DFT results

Calculations on an O atom (bonded to 1 In, 1 Ga and 2 Zn; 3.41 Å from the defect) at an O vacancy holding one H (charge +1; as H on metal; the missing O was bonded to 1 In, 1 Ga and 1 Zn; nearest metals Ga at 1.7 Å, Zn at 2.1 Å, In at 2.3 Å, Zn at 2.8 Å and Zn at 3.0 Å) in amorphous InGaZnO₄ (a-InGaZnO₄) with LAK on r²SCAN geometries (remark: such values missed their lab check; a learned potential made the glass) yield a quadrupole coupling C_Q of ¹⁷O of 2.58 MHz.